DFT results

TaSe2 [P63/mmc] | PBE+D3(BJ) | density of electronic states g(E) within roughly 0.2 eV on either side of the Fermi level 0.814 states/eV per atom
AlSn [P-6m2] | r2SCAN meta-GGA | density of electronic states g(E) within roughly 0.2 eV on either side of the Fermi level 0.374 states/eV per atom
Pb2RuTaO6 [Pmm2] | DFT (PBEsol) | density of electronic states g(E) within roughly 0.2 eV on either side of the Fermi level 0.378 states/eV per atom | spin polarisation of the electronic states near the Fermi level -22.17 % | largest local spin magnetic moment μ_spin 0.448 μ_B
MoVP2I2 [P-6m2] | DFT (PBEsol) | density of electronic states g(E) within roughly 0.2 eV on either side of the Fermi level 0.900 states/eV per atom | spin polarisation of the electronic states near the Fermi level 58.64 % | largest local spin magnetic moment μ_spin 1.393 μ_B